Within r²SCAN, HfZr2N3 (space group P2/m) (-1.5% biaxial strain in the (001) plane) is found to have a V/N of 11.7 Å^3/atom.